According to DFT (r2SCAN), an O atom (bonded to 1 Ga and 3 Zn; 3.94 Å from the defect) at interstitial H (charge +1; as a hydroxyl; nearest metals Ga at 2.3 Å, Zn at 2.5 Å, Zn at 2.6 Å, Ga at 2.6 Å and Zn at 2.8 Å) in a-InGaZnO₄ obtained at a quenching rate of 270 K ps⁻¹ (remark: not checked against measurements; a learned potential made the glass; includes a lasting rearrangement of the glass; without the cell's charged background, about 0.2 eV higher per unit of positive charge; with the core hole its sign may differ) has an initial-state ΔBE(O 1s) vs. the O mean in the defect-free film of 0.29 eV and a defect-induced initial-state shift in the O 1s binding energy of the same atom of 0.03 eV.